Simulation summary

(101) SrMgSn surface in No. 62 by BEEF-vdW, on RPBE's structures → BEEF-vdW hydrogen adsorption energy E<sub>ads</sub> -0.73 eV, E<sub>ads</sub> of CO (BEEF-vdW) -0.65 eV, ΔE_H* − ΔE_CO* (BEEF-vdW) -0.08 eV